First-principles data

Cs2Fe4SbP3 (#38); AM05; near-Fermi-level density of states (DOS, window half-width ≈ 0.4 eV) 0.989 states/eV per atom
Rb2MnCu2Te4, (110)-oriented film, slab thickness of about 8 Å, surface indexed in the ordered cell; PBEsol; cell length a 7.020 Å; unit-cell parameter b 10.26 Å; mean nearest-neighbour distance 2.741 Å; z_max − z_min of the atomic positions 8.318 Å
Zr4Al (I4/m), (001) surface, 4.2 Å film; r2SCAN; near-Fermi-level density of states (DOS, window half-width ≈ 0.2 eV) 1.300 states/eV per atom
CoRuCu10 (#8); HSE06; total magnetic moment per atom 0.27 Bohr magnetons per atom
Ba5Ag (#123), (110)-oriented surface, 8.8 Å thick film; PBEsol; surface energy σ 0.38 J/m²
TaTi2Mo5 (#131); r2SCAN; calculated bandgap energy 0.00 eV
GaAlSeS (#156), isolated sheet, 1-layer slab; HSE06+BSE; binding energy of the lowest Q = 0 exciton 0.601 eV; energy of the lowest optically active exciton 2.634 eV
Ca3IrAl3Si2 (#189), (10-10)-oriented surface, 5.9 Å thick film; HISS+SOC; near-Fermi-level density of states (DOS, window half-width ≈ 0.2 eV) 0.764 states/eV per atom
CaZnP (#12), (001)-oriented surface, 12.5 Å thick film; PBEsol; VBM depth below vacuum 3.00 eV
ScRhAu2 (#139), (100)-oriented surface, 7.8 Å thick film; HSE12 (remark: doubtful: it includes the strain energy of another functional's geometry); surface energy σ 1.70 J/m²
In2Ga5As6Sb (#160), point defect Ga_{In}^0 (next to 4 As), 42-atom supercell, referenced to the pure elements; SevenNet-l3i5 (machine-learned potential); formation enthalpy -0.36 eV
Ba3Pd4Au4 (#121); PBEsol (remark: doubtful: the average over energy may be far from the value at the Fermi level itself, and can even change the other way); near-Fermi-level density of states (DOS, window half-width ≈ 0.4 eV) 0.303 states/eV per atom
Ba2SrFe2SnO9 (P-3m1); r2SCAN; total magnetic moment per atom 0.53 Bohr magnetons per atom
Pt2Cu (#62), (001)-oriented surface, 8.1 Å thick film; PBEsol; surface energy σ 1.98 J/m²
SrCa2ZnN (Pmmm), Ba substituting for Sr, 1 in 6; PBEsol; substitutional energy 0.34 eV
BaLa2Co (R3m), Au substituting for Co, 1 in 7; WC; near-Fermi-level density of states (DOS, window half-width ≈ 0.4 eV) 1.153 states/eV per atom
MgLa2Y (#119), (100)-oriented surface, 12.3 Å thick film; r2SCAN; work function Φ 2.92 eV
Sr3SSe2 (#71), point defect V_{Se}^0, 30-atom supercell; HSE06; calculated max. energy gap near EF 2.153 eV; calculated energy gap between occupied and unoccupied states 0.920 eV; net μ_spin per cell 0.000 Bohr magnetons; largest single-site spin moment (m_max) 0.000 Bohr magnetons
Be2Si2As3P (#5); HSE06; Debye temperature from elastic wave velocities 528.9 K
Ti2NbMn3 (#123), vanadium substituting for titanium, 1-in-8 replacement; r2SCAN (remark: doubtful); cell length a 3.025 Å; c lattice constant 9.079 Å; average nearest-neighbor distance at the 14-coordinate dopant site 2.774 Å; relative change in volume per atom -0.926 %
Rb2SrSn2Se4 (#12), (010)-oriented surface, 8.4 Å thick film; r2SCAN; calculated bandgap energy 1.58 eV
MgZnSe2 (#26), (010)-oriented surface, 21.3 Å thick film; HSEsol; calculated bandgap energy 2.88 eV
Mg2Ga2Al3 (C2/m), (100) surface, 14.2 Å film; vdW-DF-cx (remark: doubtful: it includes the strain energy of another functional's geometry); surface energy σ 0.93 J/m²
Al2PAs (#12), point defect V_{As}^0, 32-atom supercell, referenced to the pure elements; PBEsol; formation enthalpy 1.46 eV